{"compound": "CdAlInS4", "space_group": "I-4", "method": "HSE06 hybrid DFT", "density [g/cm3]": 3.622, "mean nearest-neighbor separation [Å]": 2.355, "lattice constant a [Å]": 7.416, "c-axis lattice parameter [Å]": 6.377, "average nearest-neighbor distance around In (CN = 4) [Å]": 2.485, "average nearest-neighbor distance around Al (CN = 4) [Å]": 2.274}
{"compound": "Mg2Si", "space_group": "Fm-3m", "system": "+1% biaxial strain in the (110) plane", "measured": "unstrained Mg2Si (fluorite, Fm-3m): density 1.94 g/cm³ (293 K)", "method": "r2SCAN meta-GGA", "density [g/cm3]": 1.978, "mean nearest-neighbor separation [Å]": 2.744, "minimum first-shell distance around Mg [Å]": 2.744, "d_max from Mg to its first coordination shell [Å]": 2.766, "perpendicular strain ε⊥ along the (110) normal [%]": -0.378}
{"compound": "AlNiSb", "space_group": "F4̄3m", "method": "r2SCAN meta-GGA", "density [g/cm3]": 6.666, "mean nearest-neighbor separation [Å]": 2.560, "lattice constant a [Å]": 5.913, "⟨d⟩ from the Sb site to its 4 NNs [Å]": 2.560}
{"compound": "AlS", "space_group": "R3̄m", "method": "r²SCAN+D3(BJ)", "density [g/cm3]": 2.260, "mean nearest-neighbor separation [Å]": 2.306, "lattice constant a [Å]": 3.563, "c-axis lattice parameter [Å]": 23.67, "⟨d⟩ from the S site to its 3 NNs [Å]": 2.306}
{"compound": "SnCuPdAg", "space_group": "I4̄m2", "method": "r2SCAN meta-GGA", "density [g/cm3]": 10.17, "mean nearest-neighbor separation [Å]": 2.833, "lattice constant a [Å]": 4.034, "c-axis lattice parameter [Å]": 7.959, "⟨d⟩ from the Ag site to its 12 NNs [Å]": 2.840}
{"compound": "InSbO₂", "space_group": "R3̄m", "method": "r2SCAN meta-GGA", "density [g/cm3]": 6.967, "mean nearest-neighbor separation [Å]": 2.221, "lattice constant a [Å]": 3.312, "c-axis lattice parameter [Å]": 20.21, "⟨d⟩ from the Sb site to its 2 NNs [Å]": 2.276}
{"compound": "AgPt₂V", "space_group": "P4/mmm", "method": "r2SCAN meta-GGA", "density [g/cm3]": 15.09, "mean nearest-neighbor separation [Å]": 2.669, "lattice constant a [Å]": 2.775, "c-axis lattice parameter [Å]": 7.844, "⟨d⟩ from the Pt site to its 12 NNs [Å]": 2.777}
{"compound": "Be3Zn2Se5", "space_group": "R3m", "method": "r2SCAN meta-GGA", "density [g/cm3]": 4.729, "mean nearest-neighbor separation [Å]": 2.284, "lattice constant a [Å]": 3.793, "c-axis lattice parameter [Å]": 46.73, "⟨d⟩ from the Se site to its 4 NNs [Å]": 2.330}
{"compound": "Al₃Cu₅", "space_group": "Cmmm", "method": "r2SCAN meta-GGA", "density [g/cm3]": 6.644, "mean nearest-neighbor separation [Å]": 2.503, "lattice constant a [Å]": 5.987, "b-axis lattice constant [Å]": 8.156, "c-axis lattice parameter [Å]": 4.081, "mean radius of the first coordination shell around the copper site [Å]": 2.654}
{"compound": "Zn₃SrS₄", "space_group": "P4/mmm", "method": "r2SCAN meta-GGA", "density [g/cm3]": 4.346, "mean nearest-neighbor separation [Å]": 2.439, "lattice constant a [Å]": 3.926, "c-axis lattice parameter [Å]": 10.21, "⟨d⟩ from the Zn site to its 6 NNs [Å]": 2.673}
{"compound": "MoTiSi₄C₆", "space_group": "Pmm2", "method": "r2SCAN meta-GGA", "density [g/cm3]": 4.052, "mean nearest-neighbor separation [Å]": 1.915, "lattice constant a [Å]": 3.132, "b-axis lattice constant [Å]": 3.137, "c-axis lattice parameter [Å]": 13.69, "⟨d⟩ from the Ti site to its 4 NNs [Å]": 2.038}
{"compound": "MgCa₇Si₄", "space_group": "P4̄3m", "method": "r2SCAN meta-GGA", "density [g/cm3]": 1.959, "mean nearest-neighbor separation [Å]": 3.045, "lattice constant a [Å]": 7.071, "average nearest-neighbor distance around Mg (CN = 4) [Å]": 3.010, "average nearest-neighbor distance around Ca (CN = 4) [Å]": 3.070}
{"compound": "ordered TaTe₁.₂₅Se₀.₇₅", "space_group": "Cm", "method": "r²SCAN+D3(BJ)", "density [g/cm3]": 8.702, "mean nearest-neighbor separation [Å]": 2.670, "lattice constant a [Å]": 12.47, "b-axis lattice constant [Å]": 7.210, "c-axis lattice parameter [Å]": 6.786, "lattice parameter β (conventional cell) [°]": 91.55}
{"compound": "Ir₂Hf", "space_group": "Cmmm", "method": "r2SCAN meta-GGA", "density [g/cm3]": 19.52, "mean nearest-neighbor separation [Å]": 2.748, "lattice constant a [Å]": 3.983, "b-axis lattice constant [Å]": 12.35, "c-axis lattice parameter [Å]": 3.894, "⟨d⟩ from the Hf site to its 12 NNs [Å]": 2.854}
{"compound": "SnHfZr", "space_group": "P4/nmm", "method": "r2SCAN meta-GGA", "density [g/cm3]": 9.469, "mean nearest-neighbor separation [Å]": 2.950, "lattice constant a [Å]": 4.143, "c-axis lattice parameter [Å]": 7.936, "⟨d⟩ from the Hf site to its 8 NNs [Å]": 2.974}
{"compound": "In2TaAsO8", "space_group": "Cmmm", "method": "r2SCAN meta-GGA", "density [g/cm3]": 7.293, "mean nearest-neighbor separation [Å]": 1.915, "lattice constant a [Å]": 6.592, "b-axis lattice constant [Å]": 6.844, "c-axis lattice parameter [Å]": 6.192, "⟨d⟩ from the In site to its 6 NNs [Å]": 2.141}
{"compound": "Bi₄Se₃", "space_group": "R3̄m", "measured": "a = 4.27, c = 39.97 Å (laitakarite type)", "method": "DFT (PBEsol)", "density [g/cm3]": 8.592, "mean nearest-neighbor separation [Å]": 2.953, "lattice constant a [Å]": 4.264, "c-axis lattice parameter [Å]": 39.51, "mean radius of the first coordination shell around the selenium site [Å]": 2.978}
{"compound": "MoFe2ScN", "space_group": "P4/mmm", "method": "r2SCAN meta-GGA", "remark": "not the ground state", "density [g/cm3]": 6.911, "mean nearest-neighbor separation [Å]": 2.151, "lattice constant a [Å]": 3.935, "c-axis lattice parameter [Å]": 4.137, "⟨d⟩ from the Sc site to its 12 NNs [Å]": 2.831}
{"compound": "Zn₄BeS₄Te", "space_group": "R3m", "method": "r2SCAN meta-GGA", "density [g/cm3]": 4.322, "mean nearest-neighbor separation [Å]": 2.298, "lattice constant a [Å]": 3.847, "c-axis lattice parameter [Å]": 47.35, "⟨d⟩ from the Be site to its 4 NNs [Å]": 2.246}
{"compound": "powellite (MoCaO₄)", "measured": "density 4255 kg/m³ (tetragonal 4/m, single crystal), a = 5.23, c = 11.44 Å", "method": "r2SCAN meta-GGA", "density [g/cm3]": 4.274, "mean nearest-neighbor separation [Å]": 1.888, "lattice constant a [Å]": 5.226, "c-axis lattice parameter [Å]": 11.38, "⟨d⟩ from the Ca site to its 8 NNs [Å]": 2.454}
{"compound": "RhIr₂Ta₃Zr₆", "space_group": "Cmmm", "method": "r2SCAN meta-GGA", "density [g/cm3]": 11.50, "mean nearest-neighbor separation [Å]": 2.877, "lattice constant a [Å]": 4.673, "b-axis lattice constant [Å]": 14.01, "c-axis lattice parameter [Å]": 6.958, "average nearest-neighbor distance around Rh (CN = 8) [Å]": 2.852}
{"compound": "B2 AlRu", "system": "(110) in-plane biaxial strain of +0.5%", "measured": "unstrained AlRu (B2, Pm-3m): density 7.95 g/cm³", "method": "r2SCAN meta-GGA", "density [g/cm3]": 7.969, "mean nearest-neighbor separation [Å]": 2.581, "minimum first-shell distance around Al [Å]": 2.581, "d_max from Al to its first coordination shell [Å]": 2.595, "perpendicular strain ε⊥ along the (110) normal [%]": -0.350}
{"compound": "Ta3CuAl2", "space_group": "Pm", "method": "DFT (PBEsol)", "density [g/cm3]": 11.31, "mean nearest-neighbor separation [Å]": 2.722, "lattice constant a [Å]": 4.910, "b-axis lattice constant [Å]": 2.874, "c-axis lattice parameter [Å]": 6.876, "lattice parameter β (conventional cell) [°]": 92.21}
{"compound": "ordered AlP₀.₅Sb₀.₅", "space_group": "R3̄m", "method": "DFT (PBEsol)", "density [g/cm3]": 4.439, "mean nearest-neighbor separation [Å]": 2.613, "lattice constant a [Å]": 3.673, "c-axis lattice parameter [Å]": 19.86, "⟨d⟩ from the Al site to its 3 NNs [Å]": 2.527}